formula; symmetry; method; calculated lowest direct band-gap energy E_dir [eV]
BaSnTi2O6; Pmm2; AM05; 2.236